Calculated properties

decomposition of surface-bound RuH(PF3)2 to surface-bound Ru(PF3)2 and hydrogen adatom on Ru(0001) by harmonic transition-state theory on RPBE//rev-vdW-DF2 => base-10 logarithm of the per-site reverse rate constant in s⁻¹ at 300 °C and unit coverages 11.8
monoclinic hafnia (P2_1/c), F substituting for O, O site with 3 Hf ligands, mean bond length 2.08 Å, net spin moment 1 μB when the charge is 0 and 0 μB when it is -1 by HSE06 hybrid DFT (remark: the host also self-traps holes; such values missed their lab check) => emission FWHM at 0 K for hole capture in charge state -1 0.48 eV
gaseous SiCl4, name: silicon tetrachloride by binary-encounter-Bethe (BEB) theory on Hartree-Fock orbitals with an ωB97M-V threshold (remark: not checked against measurements) => Maxwellian electron-impact ionization rate coefficient at T_e = 2 eV 1.7e-16 m³/s, Maxwellian electron-impact ionization rate coefficient at T_e = 3 eV 1.9e-15 m³/s, Maxwellian electron-impact ionization rate coefficient at T_e = 5 eV 1.6e-14 m³/s, Maxwellian electron-impact ionization rate coefficient at T_e = 10 eV 9.3e-14 m³/s
pyridine adsorbed on bare InP(110), 0.68 intact molecules per nm² by r2SCAN+rVV10 => surface deformation energy 0.10 eV, adsorbate strain energy (distortion/interaction analysis) 0.02 eV, adsorbate-surface interaction energy E_int at the adsorbed geometry -1.42 eV, nonlocal dispersion contribution to the adsorption energy -0.29 eV
initially clean Ge(100)-p(2×2) with buckled dimers after adsorption of 1.6 HBr molecules per nm², surface area of 1.28 nm² per cell by HSE06//r2SCAN+rVV10 (remark: r2SCAN+rVV10 missed its lab check on level shifts) => valence band edge of the top half of the slab, referenced to the vacuum level -5.61 eV, conduction band minimum of the slab's upper half relative to vacuum -4.51 eV
W in place of one Si atom 3.1 Å below the Ni-terminated δ-Ni2Si(100) surface, axes b < a < c by RPBE on rescaled rev-vdW-DF2 geometries (remark: the same calculation in rev-vdW-DF2 missed its lab check on pure metals; the clean slab may be magnetic) => energy to replace one silicon atom with tungsten using the elemental solids as reservoirs 2.71 eV
a-In–Ga–Zn–O with cation ratio In:Ga:Zn = 1:1:2, In atom (bonded to 5 O; to 6 O without the defect; 2.12 Å from the defect) at an O vacancy (charge 0; the missing O was bonded to 1 In, 1 Ga and 2 Zn; nearest metals Zn at 1.6 Å, Zn at 1.7 Å, In at 2.1 Å, Ga at 2.9 Å and Ga at 3.7 Å) by LAK on r2SCAN geometries (remark: such values missed their lab check, which had only other elements; a learned potential made the glass; includes a lasting rearrangement of the glass) => quadrupole coupling constant C_Q of ¹¹⁵In -327 MHz
single Rh adatom on a (1×1) Rh monolayer on Ir(111) by transition-state theory on PBEsol with r2SCAN+rVV10's prefactor (remark: not checked against measurements; functionals disagree on its spin; the added element's arrangement is assumed) => adatom hop rate per path along the easy diffusion direction at 25 °C 3.8e+09 s⁻¹, adatom hop rate per path along the easy diffusion direction at 100 °C 1.3e+10 s⁻¹, adatom hop rate per path along the easy diffusion direction at 250 °C 5.8e+10 s⁻¹
InF3(01-12) surface, reaction In* + 3 F* + 2 Hacac(g) → In vacancy + InF(acac)2(g) + 2 HF(g) at a top In atom (originally bonded to 6 F), surface area of 1.17 nm² per cell by r2SCAN+rVV10 (remark: this method missed its lab check on which materials etch) => total reaction energy per atom removed 3.73 eV
zinc-blende ZnSe (F-43m), W interstitial defect by r2SCAN with HSE06 band edges (remark: a lower state may be missing; spin-orbit coupling matters here, and is left out; less sure for a partly filled d or f shell; the host's gap may be too narrow) => (+/2+) level relative to the valence band maximum 1.44 eV, (+/2+) level's depth below the conduction band minimum 0.98 eV, (0/+) level relative to the valence band maximum 2.17 eV, (0/+) level's depth below the conduction band minimum 0.26 eV
SiH3(NEt2) adsorbed on bare C54-TiSi2(001), 0.64 intact molecules per nm² by r2SCAN+rVV10 (remark: not checked against measurements; the thin slab distorts; the surface is metastable, as it has a lower form; a bond of the surface opens) => E_ads (negative for stable adsorption) -1.63 eV
amorphous Si3N4 with 4.3 NH2 and 4.3 NH per nm², reaction RuCpEt(CO)2 → RuC9H10O2* (in which the surface's Si-N bond parts; RuCpEt(CO)2 = dicarbonyl(cyclopentadienyl)(ethyl)ruthenium) at a full inhibitor layer of acetylacetone (enol) (bound by Hacac + NH2* → C5H7O2* + NH3; 3.4 per nm²), 1.16 nm² cell by optB88-vdW//r2SCAN+rVV10 (remark: not checked against measurements; from a constrained structure, not a true saddle; its edge-sharing tetrahedra may be unusually reactive; one patch of a glass that a learned potential made; the slab has a lower form) => ΔE_TS (vs. separated reactants) 4.55 eV, E_a from the adsorbed state 5.38 eV, change in transition-state energy on inhibition, inhibited minus uninhibited, most favourable site on each surface 4.31 eV